an SnS-type monolayer of Pb2SSe (Pb and S above, Pb and Se below) (uniform polarization reversal, lattice kept fixed, s = all-atom arc length along the path) was studied in r²SCAN+rVV10 (remark: not checked against measurements), where its energy difference ΔE from the initial state, evaluated at s = 0.05 Å equals 0.5 meV per 4-atom cell, its energy difference ΔE from the initial state, evaluated at s = 0.1 Å equals 1.1 meV per 4-atom cell, its energy difference ΔE from the initial state, evaluated at s = 0.15 Å equals 1.5 meV per 4-atom cell, its energy difference ΔE from the initial state, evaluated at s = 0.2 Å equals 1.5 meV per 4-atom cell, its energy difference ΔE from the initial state, evaluated at s = 0.26 Å equals 1.5 meV per 4-atom cell and its energy difference ΔE from the initial state, evaluated at s = 0.29 Å equals 1.4 meV per 4-atom cell.